Computed values

ScCu3Se3 (R-3, rhombohedral), temperature: 300, bands: hse06, carriers: electrons, doping: 19
functional: AMSET without the carriers' screening of phonons (r²SCAN's bands fitted to HSE06's, with spin-orbit coupling)
Seebeck coefficient with 10¹⁹ electrons per cm³ at 300 K by AMSET: -391 μV/K
peak power factor with electrons at 300 K by AMSET: 13.2 μW/(cm K²)
peak power factor with electrons at 300 K by AMSET along the best axis: 13.5 μW/(cm K²)
ratio of the best axis's peak power factor with electrons at 300 K by AMSET to the worst axis's at that doping: 1.0
peak figure of merit with electrons at 300 K for an assumed lattice: 0.33

GaGeO2N (C2/m), temperature: 300, bands: hse06, carriers: electrons, doping: 19
functional: AMSET (r²SCAN's bands fitted to HSE06's, with spin-orbit coupling)
Seebeck coefficient with 10¹⁹ electrons per cm³ at 300 K by AMSET: -117 μV/K
peak power factor with electrons at 300 K by AMSET: 4.5 μW/(cm K²)
peak power factor with electrons at 300 K by AMSET along the best axis: 4.7 μW/(cm K²)
ratio of the best axis's peak power factor with electrons at 300 K by AMSET to the worst axis's at that doping: 1.2
peak figure of merit with electrons at 300 K for an assumed lattice: 0.13

SnGeTe2 (R3m, rhombohedral)
functional: AMSET without the carriers' screening of phonons (r²SCAN's bands fitted to HSE06's, with spin-orbit coupling)
Seebeck coefficient with 10¹⁹ electrons per cm³ at 300 K by AMSET: -190 μV/K
rate at which polar phonons scatter electrons in the pure crystal at 300 K: 18.7 per ps
share of polar phonons in the pure crystal's scattering of electrons at 300 K: 83 %
conductivity with 10¹⁹ electrons per cm³ at 300 K by AMSET: 483 S/cm

Sn2Mg7Sb2 (R-3m, rhombohedral), temperature: 300, bands: hse06, carriers: electrons, doping: 19
functional: AMSET without the carriers' screening of phonons (r²SCAN's bands fitted to HSE06's, with spin-orbit coupling)
Seebeck coefficient with 10¹⁹ electrons per cm³ at 300 K by AMSET: -240 μV/K
peak power factor with electrons at 300 K by AMSET: 17.9 μW/(cm K²)
peak power factor with electrons at 300 K by AMSET along the best axis: 23.4 μW/(cm K²)
ratio of the best axis's peak power factor with electrons at 300 K by AMSET to the worst axis's at that doping: 3.7
peak figure of merit with electrons at 300 K for an assumed lattice: 0.40

GaCuCl4 (P-42c, tetragonal), temperature: 300, bands: hse06, carriers: electrons, doping: 19
functional: AMSET without the carriers' screening of phonons (r²SCAN's bands fitted to HSE06's, with spin-orbit coupling)
Seebeck coefficient with 10¹⁹ electrons per cm³ at 300 K by AMSET: -206 μV/K
peak power factor with electrons at 300 K by AMSET: 1.2 μW/(cm K²)
peak power factor with electrons at 300 K by AMSET along the best axis: 1.2 μW/(cm K²)
ratio of the best axis's peak power factor with electrons at 300 K by AMSET to the worst axis's at that doping: 1.0
peak figure of merit with electrons at 300 K for an assumed lattice: 0.03

MgAs2Te2Se2 (R-3m, rhombohedral), temperature: 300, bands: hse06, carriers: electrons, doping: 19
functional: AMSET without the carriers' screening of phonons (r²SCAN's bands fitted to HSE06's, with spin-orbit coupling)
Seebeck coefficient with 10¹⁹ electrons per cm³ at 300 K by AMSET: -276 μV/K
peak power factor with electrons at 300 K by AMSET: 45.9 μW/(cm K²)
peak power factor with electrons at 300 K by AMSET along the best axis: 46.4 μW/(cm K²)
ratio of the best axis's peak power factor with electrons at 300 K by AMSET to the worst axis's at that doping: 1.0
peak figure of merit with electrons at 300 K for an assumed lattice: 0.55